{"compound": "Si(100)-(2×1):H surface (one H per dimer atom) after substitution of F for H at 1.7 sites/nm²", "system": "recoil ejection of F from the surface, T = 0 K, cell area A = 1.18 nm², outward recoil ⊥ surface, outermost F bound to 1 surface Si", "method": "r2SCAN", "remark": "this method missed its lab check on differences between elements' cohesive energies", "frozen-atom removal energy (to take neutral F far away with every atom frozen) [eV]": 5.82}